{"compound": "HfZr2NbO8", "space_group": "I-4", "system": "-1% uniaxial strain along [001]", "method": "PBE", "V/N [A^3/atom]": 11}